First-principles data

- CrTa₂F₁₂ (chromium tantalum fluoride) (space group P-1, No. 2): r²SCAN+U+rVV10 stiffness coefficient c45 -0.7 GPa, stiffness coefficient c46 1.2 GPa, stiffness coefficient c56 -4.3 GPa
- Ce₂AlVO₆ (cerium aluminum vanadium oxide) (space group P2₁/c, No. 14): r²SCAN+U V 3d PDOS per atom integrated over occupied states 3.1, occupied V 3d band center relative to the valence band maximum -3.02 eV, O 2p PDOS per atom integrated over occupied states 5.0, occupied O 2p band center relative to the valence band maximum -4.63 eV
- Rb₃BP₂ (space group C2/c, No. 15): r²SCAN+rVV10 stiffness coefficient c46 2.4 GPa
- Rb₃K₃Bi₂ intermetallic (space group P3m1, No. 156): r²SCAN+rVV10 effective hole mass parallel to the ab plane 4.5 m0, effective mass of holes in the c direction 2.3 m0
- Sr₂Ir₃Al₉ intermetallic (space group C2/c, No. 15): DFT (r2SCAN) ρλ figure of merit along the worst transport axis 54.5 ×10⁻¹⁶ Ω m²
- Sr₃Au₄In₂Ga₂ intermetallic (space group P-3m1, No. 164): DFT (r2SCAN) formation energy from the elements -0.63 eV/atom
- Heusler LaAu2In (space group Fm-3m): DFT (r2SCAN) formation energy from the elements -0.76 eV/atom
- MnRh₄In₃ intermetallic (space group P4/mmm, No. 123): DFT (r2SCAN) shear modulus 79.3 GPa, Young's modulus of elasticity 206 GPa, Poisson's ratio (μ) 0.30, mass density 10.6 g/cm3, B 173 GPa, universal elastic anisotropy (AU) 0.34
- Sr₂NiF₆ (strontium nickel fluoride) (space group P4₂/mnm, No. 136): hybrid DFT (HSE06) magnitude of the largest Ni magnetic moment within atomic spheres 1.77 Bohr magnetons
- Mg2Au4AlSn (space group R-3m): DFT (r2SCAN) DOS at EF with SOC 0.27 per eV per atom
- Rb₂CdCr₂O₈·2H₂O (space group P-1, No. 2): DFT (r2SCAN) formation energy from the elements -1.68 eV/atom
- NdCu₃Ru₄O₁₂ (neodymium copper ruthenium oxide) (space group Im-3, No. 204): hybrid DFT (HSE06) (remark: 4f levels left out) theoretical single-spin-channel band gap 2.70 eV
- hcp Li (space group P63/mmc): DFT (r2SCAN) CIELAB lightness L* 97, CIE 1976 a* coordinate 0.00, b* coordinate in CIELAB colour space 0.00, C* (CIELAB color) 0.00
- BaEu2CoO5 (space group Immm): r²SCAN+U magnetization M 1.67 Bohr magnetons per atom
- K₅SiO₄(OH) (space group C2/m, No. 12): DFT (r2SCAN) formation energy from the elements -2.03 eV/atom
- Pt₆Ge₂Si (space group P-62m, No. 189): DFT (r2SCAN) cell volume per atom 15.1 A^3/atom
- Rb₂In₄O₇ (rubidium indium oxide) (space group P-31m, No. 162): DFT (r2SCAN) m*_DOS (electrons) 0.28 m0, conduction band effective density of states Nc at 300 K 3.7e+18 cm⁻³, splitting between the lowest and second-lowest conduction bands 3.19 eV, mh 3.4 m0, m*_DOS,h 10 m0, effective density of states in the valence band at 300 K 8.5e+20 cm⁻³
- Sr7Pt3 (space group Pnma): DFT (r2SCAN) Sr 4d contribution to N(EF) in states per eV per Sr atom 0.44, Pt 5d contribution to N(EF) in states per eV per Pt atom 0.078
- NaBiCu2O4 (space group P4/nmm): DFT (r2SCAN) energy separation to the next valence band of the same spin 0.00 eV
- BaH2 (space group Pnma): DFT (r2SCAN) Ba 5p PDOS per atom integrated over occupied states 6.0, occupied Ba 5p band center relative to the valence band maximum -11.50 eV, H 1s PDOS per atom integrated over occupied states 1.7, occupied H 1s band center relative to the valence band maximum -0.90 eV
- HfRhCu₄ intermetallic (space group F-43m, No. 216): DFT (r2SCAN) real relative permittivity (n² − k²) at 633 nm 4.1, absorptive part ε2 of the complex permittivity for 633 nm light 21
- Ca₂BiMnO₆ (calcium bismuth manganese oxide) (space group P2₁/m, No. 11): r²SCAN+U stiffness coefficient c11 201 GPa, stiffness coefficient c12 84.2 GPa, stiffness coefficient c13 96.0 GPa, stiffness coefficient c22 234 GPa, stiffness coefficient c23 96.4 GPa, stiffness coefficient c33 246 GPa
- LaCu₂Si (lanthanum copper silicide) (space group R-3m, No. 166): DFT (r2SCAN) shear modulus 42.1 GPa, Young's modulus of elasticity 110 GPa, Poisson's ratio (μ) 0.31, mass density 6.59 g/cm3, B 92.7 GPa, universal elastic anisotropy (AU) 0.79
- Gd₂AuGe (gadolinium gold germanide) (space group Amm2, No. 38): DFT (r2SCAN) Gd 5d PDOS per atom integrated over occupied states 2.0, EF-referenced center of mass of the occupied Gd 5d partial DOS -2.30 eV, Gd 4f PDOS per atom integrated over occupied states 7.1, EF-referenced center of mass of the occupied Gd 4f partial DOS -5.53 eV, Au 5d PDOS per atom integrated over occupied states 9.5, EF-referenced center of mass of the occupied Au 5d partial DOS -5.15 eV